{"formula": "ordered MgHfAs0.5P1.5", "sg": "#6", "case": "at a pressure of 3 GPa", "xc": "DFT-PBEsol", "softest optical mode frequency at q = 0 (negative if unstable) [cm⁻¹]": 57.07}
{"formula": "Ni2Nb", "sg": "#63", "case": "ε_biax = -0.8% in the (001) plane", "xc": "DFT-r2SCAN", "softest optical mode frequency at q = 0 (negative if unstable) [cm⁻¹]": 58.92}
{"formula": "AlInTiSc", "sg": "#139", "case": "keeping the ZrScInAl lattice", "xc": "PET-OMat-S (machine-learned potential)", "softest optical mode frequency at q = 0 (negative if unstable) [cm⁻¹]": 92.51}
{"formula": "Ni5Pt", "sg": "#65", "xc": "DFT-PBEsol", "softest optical mode frequency at q = 0 (negative if unstable) [cm⁻¹]": 145.0}